Simulation summary

| Compound | Symmetry | Functional | Ytterbium 5d occupation number per atom | Occupied Yb 5d band center relative to the Fermi level [eV] | Ytterbium 4f occupation number per atom | Occupied Yb 4f band center relative to the Fermi level [eV] | Silver 4d occupation number per atom | Occupied Ag 4d band center relative to the Fermi level [eV] |
|---|---|---|---|---|---|---|---|---|
| ytterbium silver gold silicide (YbAgAuSi2) | I-4m2, #119 | DFT (r2SCAN) | 2.0 | -4.03 | 13.7 | -0.33 | 9.7 | -5.71 |